Simulation summary

[r2SCAN] amorphous InGaZnO_x (In/Ga/Zn molar ratio 4/2/3), O atom (bonded to 2 In and 2 Zn; 3.37 Å from the defect) at an O vacancy (charge +2; the missing O was bonded to 1 Ga and 2 Zn; nearest metals Zn at 2.0 Å, Ga at 2.1 Å, Zn at 2.3 Å, In at 3.5 Å and Ga at 3.6 Å) (remark: such values missed their lab check; a learned potential made the glass): electric quadrupole coupling constant C_Q of the O-17 nucleus = -2.28 MHz, asymmetry ηQ of the quadrupole coupling tensor = 0.36
[r2SCAN] Al₂Sc (space group #227), Al–vacancy pair on the Sc sublattice (remark: not checked against measurements): Eb for Sc vacancy and Al on Sc's site (energy cost of separating the pair) = -0.07 eV
[RPBE ΔSCF on r2SCAN+rVV10 geometries] clean (110) surface of molybdenum, C atom (in C6H6N; bonded to H and 2 C, and to Mo of the surface; C-C 1.43 to 1.46 Å, C-surface Mo 2.25 Å; one of 2 alike) of the adsorbed product of the step aniline → NHPh* + H* (aniline dissociates at a bond to H), θ = 0.89 nm⁻² (remark: not checked against measurements; the product may have lower forms): C 1s binding energy shift vs. gaseous aniline (reference C bonded to H and 2 C, bond lengths to non-H atoms 1.39 and 1.40 Å) after adding the work function of the surface without the adsorbate = -1.37 eV
[r2SCAN + Boltzmann transport with a constant relaxation time] costibite CoSbS (space group Pmn21), r2SCAN structure, axes a < b < c (remark: this method missed its lab check on Hall coefficients for a constant mean free path; its Fermi surface is small, so slight doping could change this greatly; it has a gap, or nearly one, in some functional, so may be no metal; a component's sign depends on the scattering that is assumed): ordinary Hall coefficient R0 at 295 K in a weak field parallel to a (negative for electron-like carriers) = 63.8 ×10⁻¹⁰ m³/C, ordinary Hall effect (OHE) coefficient in a weak b-axis magnetic field at 295 K (negative for electrons) = 363 ×10⁻¹⁰ m³/C, low-field ordinary RH (295 K, H ∥ c) = 291 ×10⁻¹⁰ m³/C, orientation-averaged normal Hall coefficient at 295 K (low field, negative for n-type conduction) = 240 ×10⁻¹⁰ m³/C
[LDA] rutile TiO₂:Ga (3 Ga_Ti + 1 Ga_i per 12 f.u.), lowest-energy configuration found, relaxed to zero stress, space group P1, parent rutile axes with a ≤ b (remark: not checked against measurements; the rutile cell can't hold a distortion that may lower it; undoped rutile TiO2 comes out much too soft; includes local shifts around the defects): average polar displacement of Ti along a = 0.021 Å, average polar displacement of Ti along b = 0.006 Å, mean polar displacement Δ_Ti along c = 0.034 Å, formal-charge ionic polarization = 6.5 μC/cm2
[ωB97M-V//ωB97X-D3(BJ)] gas-phase dissociative electron attachment e⁻ + BMe(NH2)2 → B(NH2)2 + CH3⁻ (remark: not checked against measurements): thermochemical threshold at 0 K = 4.50 eV
[r2SCAN] amorphous-phase InGaZnO₄, O atom (bonded to 1 In, 1 Ga and 1 Zn; 2.74 Å from the defect) at an O vacancy holding one H (charge -1; as H on metal; the missing O was bonded to 2 In and 1 Zn; nearest metals In at 2.0 Å, In at 2.1 Å, Zn at 2.4 Å, Ga at 2.8 Å and Ga at 2.9 Å) (remark: not checked against measurements; a learned potential made the glass; metals trap two of the electrons, and in HSE06 such forms are almost never as stable as charge +1; without the cell's charged background, about 0.2 eV higher per unit of positive charge; with the core hole its sign may differ): O 1s XPS binding energy shift (initial-state approximation) referenced to the mean of all O sites in the defect-free film = 0.21 eV, initial-state O 1s core-level shift (CLS) from the same atom's binding energy in the pristine structure = 0.16 eV
[PBEsol on r2SCAN geometries] silicon (Si) (space group #194), interstitial H at the I3 (T2) stacking fault on (0001), q = +1 (remark: not checked against measurements): segregation energy at the most favorable site in or next to the fault (negative if bound) = -0.018 eV